DFT results

compound	space group	theory	result
Sn6As2Te3Se	C2/m	r²SCAN+rVV10	mean Sn Bader volume 23.8 Å3; mean As Bader volume 27.4 Å3; mean Te Bader volume 35.2 Å3; mean Se Bader volume 29.2 Å3
monoclinic CaScAlSiO6	P21/c	r2SCAN	energy separation between the two highest valence bands 0.00 eV
orthorhombic rubidium silver uranium telluride (RbAgUTe3)	Cmcm	r²SCAN+rVV10	separation of the two highest valence bands in the VBM spin channel 0.00 eV
cubic Y-Sc-Pd-Pt compound YScPdPt	F-43m	r2SCAN	interband part of Im ε(ω) at a photon energy of 0.5 eV 64; interband part of Im ε(ω) at a photon energy of 0.75 eV 18; interband part of Im ε(ω) at a photon energy of 1 eV 11; interband part of Im ε(ω) at a photon energy of 1.25 eV 10; interband part of Im ε(ω) at a photon energy of 1.5 eV 9.1; interband part of Im ε(ω) at a photon energy of 2 eV 8.7
triclinic C19H15N3O	P-1	r²SCAN+rVV10	density of states effective mass for electrons 3.1 m0; 300 K effective density of conduction-band states N_C 1.4e+20 per cm³; ΔE to next CB 0.22 eV; hole effective mass m_h* 16 m0; density of states effective mass of holes 11 m0; N_V (300 K) 9.6e+20 per cm³
orthorhombic silver palladium platinum oxide (AgPdPtO4)	Imma	r2SCAN	silver electric field gradient (V_zz) -2.83 ×10²¹ V/m²; EFG asymmetry parameter η at the Ag site 0.28
CsCuAmSe3	Cmcm	r²SCAN+rVV10	nearest-neighbour Cu–Se distance 2.39 Å; nearest-neighbour Am–Se distance 2.81 Å; nearest-neighbour Cs–Se distance 3.58 Å
orthorhombic nickel platinum oxide (NiPt3O6)	Cmmm	HSE06	calculated minimum vertical gap between the valence and conduction bands 1.15 eV; calculated band gap including spin-orbit coupling 1.03 eV